First-principles data

LaPdGe3 (I4mm) was studied in r²SCAN, where its mean Bader basin volume V$_{Bader}$ of La equals 22.4 Å3, its mean Bader basin volume V$_{Bader}$ of Pd equals 20.4 Å3 and its mean Bader basin volume V$_{Bader}$ of Ge equals 19.6 Å3.
Ti2V2Ga (C2/m) was studied in r²SCAN, where its mean Bader basin volume V$_{Bader}$ of Ti equals 12.5 Å3, its mean Bader basin volume V$_{Bader}$ of V equals 15.5 Å3 and its mean Bader basin volume V$_{Bader}$ of Ga equals 20.9 Å3.
Within r²SCAN, FeRh$_5$Al$_6$ (Immm) is found to have a mean Bader basin volume V$_{Bader}$ of Fe of 16.8 Å3, a mean Bader basin volume V$_{Bader}$ of Rh of 21.6 Å3 and a mean Bader basin volume V$_{Bader}$ of Al of 5.0 Å3.
Sc$_2$ZrRu (Imm2) was studied in r²SCAN, where its mean Bader basin volume V$_{Bader}$ of Sc equals 13.1 Å3, its mean Bader basin volume V$_{Bader}$ of Zr equals 24.0 Å3 and its mean Bader basin volume V$_{Bader}$ of Ru equals 31.2 Å3.
NiAu2Zn (P4mm) was studied in r²SCAN, where its mean Bader basin volume V$_{Bader}$ of Ni equals 11.5 Å3, its mean Bader basin volume V$_{Bader}$ of Au equals 18.0 Å3 and its mean Bader basin volume V$_{Bader}$ of Zn equals 11.1 Å3.
Within r²SCAN, full-Heusler Fe2TiGe (Fm-3m) is found to have a mean Bader basin volume V$_{Bader}$ of Fe of 12.2 Å3, a mean Bader basin volume V$_{Bader}$ of Ti of 8.8 Å3 and a mean Bader basin volume V$_{Bader}$ of Ge of 13.9 Å3.
Within r2SCAN+rVV10, C7H7ClCoN2O4 (C2/c) is found to have a mean Bader basin volume V$_{Bader}$ of Co of 9.7 Å3, a mean Bader basin volume V$_{Bader}$ of C of 7.8 Å3, a mean Bader basin volume V$_{Bader}$ of O of 14.4 Å3, a mean Bader basin volume V$_{Bader}$ of N of 11.0 Å3, a mean Bader basin volume V$_{Bader}$ of H of 5.6 Å3 and a mean Bader basin volume V$_{Bader}$ of Cl of 34.1 Å3.
Zr$_6$Cu$_{16}$Al$_7$ (Fm$\bar{3}$m) was studied in r²SCAN, where its mean Bader basin volume V$_{Bader}$ of Zr equals 16.1 Å3, its mean Bader basin volume V$_{Bader}$ of Cu equals 16.5 Å3 and its mean Bader basin volume V$_{Bader}$ of Al equals 8.3 Å3.
ZrTi2 (Cmcm) was studied in r²SCAN, where its mean Bader basin volume V$_{Bader}$ of Zr equals 22.2 Å3 and its mean Bader basin volume V$_{Bader}$ of Ti equals 18.0 Å3.
Cs$_2$PdBrCl$_5$ (I4mm) was studied in r2SCAN+rVV10, where its mean Bader basin volume V$_{Bader}$ of Cs equals 34.8 Å3, its mean Bader basin volume V$_{Bader}$ of Pd equals 12.8 Å3, its mean Bader basin volume V$_{Bader}$ of Br equals 33.3 Å3 and its mean Bader basin volume V$_{Bader}$ of Cl equals 29.6 Å3.
Within r²SCAN, CrMn$_2$FeN (P4/mmm) is found to have a mean Bader basin volume V$_{Bader}$ of Cr of 11.7 Å3, a mean Bader basin volume V$_{Bader}$ of Mn of 11.8 Å3, a mean Bader basin volume V$_{Bader}$ of Fe of 15.7 Å3 and a mean Bader basin volume V$_{Bader}$ of N of 9.3 Å3.
pyrochlore Ca$_2$Ir$_2$O$_7$ was studied in r²SCAN, where its mean Bader basin volume V$_{Bader}$ of Ca equals 11.5 Å3, its mean Bader basin volume V$_{Bader}$ of Ir equals 11.3 Å3 and its mean Bader basin volume V$_{Bader}$ of O equals 12.4 Å3.
AgMg$_5$S$_6$ (C2/m) was studied in r²SCAN, where its mean Bader basin volume V$_{Bader}$ of Ag equals 16.6 Å3, its mean Bader basin volume V$_{Bader}$ of Mg equals 5.7 Å3 and its mean Bader basin volume V$_{Bader}$ of S equals 28.3 Å3.
Within r2SCAN+U, CsNp$_3$O$_9$ (P$\bar{1}$) is found to have a mean Bader basin volume V$_{Bader}$ of Cs of 38.4 Å3, a mean Bader basin volume V$_{Bader}$ of Np of 14.7 Å3 and a mean Bader basin volume V$_{Bader}$ of O of 16.5 Å3.
Within r2SCAN+rVV10, HgH$_4$TeO$_6$ (Pna2$_1$) is found to have a mean Bader basin volume V$_{Bader}$ of Hg of 21.8 Å3, a mean Bader basin volume V$_{Bader}$ of H of 1.5 Å3, a mean Bader basin volume V$_{Bader}$ of Te of 8.5 Å3 and a mean Bader basin volume V$_{Bader}$ of O of 15.1 Å3.
antiperovskite Mn$_3$InN was studied in r²SCAN, where its mean Bader basin volume V$_{Bader}$ of Mn equals 12.1 Å3, its mean Bader basin volume V$_{Bader}$ of In equals 22.0 Å3 and its mean Bader basin volume V$_{Bader}$ of N equals 10.6 Å3.